First-principles data

aqueous-phase ligand exchange [Al(C2H3O2)(H2O)5]²⁺ + C2H3O2⁻ → [Al(C2H3O2)2(H2O)4]⁺ + H2O, ligand, in any protonation state: acetate
functional: r²SCAN-D4/SMD//B3LYP-D4 with 12 explicit outer waters
remark: the same calculation in ωB97M-V/SMD missed its lab check; the method's mean absolute error on like measurements is 1.9 log units
log10 of the binding constant at 25 °C: 0.9

complexation equilibrium [MnCl(H2O)5]²⁺ + Cl⁻ ⇌ [MnCl2(H2O)4]⁺ + H2O in water
functional: r²SCAN-D4/SMD//B3LYP-D4 with no outer waters
remark: the same calculation in ωB97M-V/SMD missed its lab check; the method's mean absolute error on like measurements is 8.8 log units
log10 of the binding constant at 25 °C: 13.9

[Fe(H2O)6]²⁺ + NH2OH ⇌ [Fe(NH2OH)(H2O)5]²⁺ + H2O in water, ligand, in any protonation state: hydroxylamine
functional: LC-ωPBE-D3(BJ)/SMD//B3LYP-D4 with no outer waters
remark: the same calculation in ωB97M-V/SMD missed its lab check; the method's mean absolute error on like measurements is 8.8 log units
log10 of the binding constant at 25 °C: 1.9

aqueous-phase ligand exchange [Zn(H2O)6]²⁺ + CH2N5⁻ → [Zn(CH2N5)(H2O)5]⁺ + H2O, ligand, in any protonation state: 5-aminotetrazolate
functional: r²SCAN-D4/SMD//B3LYP-D4 with 12 explicit outer waters
remark: the same calculation in ωB97M-V/SMD missed its lab check; the method's mean absolute error on like measurements is 1.9 log units
log10 of the binding constant at 25 °C: 1.4

aqueous-phase ligand exchange [Zn(H2O)6]²⁺ + H2NSO3⁻ → [Zn(H2NSO3)(H2O)5]⁺ + H2O, ligand, in any protonation state: sulfamate
functional: PBE0-D3(BJ)/SMD//B3LYP-D4 with 12 explicit outer waters
remark: the same calculation in ωB97M-V/SMD missed its lab check; the method's mean absolute error on like measurements is 2.2 log units; a structure keeps a stray imaginary mode
log10 of the binding constant at 25 °C: 2.7

the aqueous equilibrium [Ru(CH3N5)(OH)(H2O)4]²⁺ + CH2N5⁻ ⇌ [Ru(CH3N5)2(OH)2(H2O)2]⁺ + H2O, ligand, in any protonation state: 5-aminotetrazolate
functional: LC-ωPBE-D3(BJ)/SMD//B3LYP-D4 with no outer waters
remark: the same calculation in ωB97M-V/SMD missed its lab check; the method's mean absolute error on like measurements is 8.8 log units
log10 of the binding constant at 25 °C: 16.7

[MnF(H2O)5]⁺ + F⁻ ⇌ [MnF2(H2O)4] + H2O in water
functional: PBE0-D3(BJ)/SMD//B3LYP-D4 with 12 explicit outer waters
remark: the same calculation in ωB97M-V/SMD missed its lab check; the method's mean absolute error on like measurements is 2.2 log units
log10 of the binding constant at 25 °C: 0.7

reaction [Ni(H2O)6]²⁺ + C4H2O4²⁻ ⇌ [Ni(C4H2O4)(H2O)5] + H2O in aqueous solution, ligand, in any protonation state: maleate
functional: ωB97M-V/SMD//B3LYP-D4 with 12 explicit outer waters
remark: this method missed its lab check; the method's mean absolute error on like measurements is 1.8 log units
log10 of the binding constant at 25 °C: 6.2
standard Gibbs energy of reaction at 25 °C: -35.5 kJ/mol

the aqueous equilibrium [Cu(H2O)6]²⁺ + NO3⁻ ⇌ [Cu(NO3)(H2O)5]⁺ + H2O, ligand, in any protonation state: nitrate
functional: ωB97M-V/C-PCM//B3LYP-D4 with no outer waters
remark: the same calculation in ωB97M-V/SMD missed its lab check
log10 of the binding constant at 25 °C: 4.4

complexation equilibrium [SnF2(H2O)4]²⁺ + F⁻ ⇌ [SnF3(H2O)3]⁺ + H2O in water
functional: ωB97M-V/SMD//B3LYP-D4 with 12 explicit outer waters
remark: this method missed its lab check; the method's mean absolute error on like measurements is 1.8 log units
log10 of the binding constant at 25 °C: 4.6
standard Gibbs energy of reaction at 25 °C: -26.4 kJ/mol

aqueous equilibrium [Fe(C2O4)2(H2O)2]⁻ + C2O4²⁻ ⇌ [Fe(C2O4)3]³⁻ + 2 H2O, ligand, in any protonation state: oxalate
functional: LC-ωPBE-D3(BJ)/SMD//B3LYP-D4 with no outer waters
remark: the same calculation in ωB97M-V/SMD missed its lab check; the method's mean absolute error on like measurements is 8.8 log units
log10 of the binding constant at 25 °C: 15.0

the aqueous equilibrium [Ce(H2O)8]³⁺ + HPO4²⁻ ⇌ [Ce(HPO4)(H2O)8]⁺, ligand, in any protonation state: phosphate
functional: PBE0-D3(BJ)/SMD//B3LYP-D4 with 12 explicit outer waters
remark: the same calculation in ωB97M-V/SMD missed its lab check; the method's mean absolute error on like measurements is 2.2 log units
log10 of the binding constant at 25 °C: 4.2